Calculated properties

Crystal, Case, Theory, Remark, Result
"chlorinated monoclinic HfO2(-111), with 2.3 terminal Cl and 6.9 bridging Cl per nm²", -, HSE06 ΔSCF on r²SCAN+rVV10 geometries, "its lab check passed, but had no case like this; its calibration, in a metal, may not carry over", "core-level Hf 4f7/2 binding energy (interior line, about 6 Å deep, from the vacuum level, calibrated to one measured line) 23.13 eV"
"H/Ru(0001) (1 ML, fcc hollow)", "Hf atom (in C11H24HfN3, which has no bond to the surface; bonded to 3 N and 5 C) of reacted HfCp(NMe2)3 (turned into C11H24HfN3 (with H from the slab, with no bond to the surface)), θ = 0.99 nm⁻²", RPBE ΔSCF on r²SCAN+rVV10 geometries, "its lab check passed, but had no case like this; its calibration, in a metal, may not carry over; other products may be lower; the hole is probably overscreened in this small cell; a charge-transfer final state, so the main line may lie higher; less sure for a transition metal in a compound", "core-level Hf 4f7/2 binding energy (from the Fermi level, calibrated to one measured line) 16.41 eV"
non-crystalline SiO₂ carrying 4.1 OH per nm² of surface, "Hf atom (in Cl3Hf; bonded to 3 Cl, and to 2 O of the surface) of the adsorbed product of the step O-H* + HfCl4 → O-HfCl3* + HCl, θ = 0.69 nm⁻²", r²SCAN ΔSCF on r²SCAN+rVV10 geometries, "its lab check passed, but had no case like this; one small patch, and a learned potential made the glass; the surface is metastable, as it has a lower form; its calibration, in a metal, may not carry over; the product may have lower forms; less sure for a transition metal in a compound", "core-level Hf 4f7/2 binding energy (from the vacuum level of the adsorbate-free surface, calibrated to one measured line) 23.21 eV"
Si(100)-(2×1):Cl with Cl–Si–Si–Cl dimers, "Hf atom (bonded to 4 F, and to 2 Cl of the surface) of intact adsorbed HfF4, θ = 0.85 nm⁻²", r²SCAN ΔSCF on r²SCAN+rVV10 geometries, "its lab check passed, but had no case like this; its calibration, in a metal, may not carry over; at best metastable, as a reacted form is lower; less sure, as electrons probably drifted into a level that the hole pulls down; less sure for a transition metal in a compound", "core-level Hf 4f7/2 binding energy (from the vacuum level of the adsorbate-free surface, calibrated to one measured line) 22.96 eV"